Calculated properties

## Al1 Cu1 Se2 (P42/m, tetragonal), (101) slab, film 16.7 angstroms in thickness
HSE12 results
ionization energy: 6.8 eV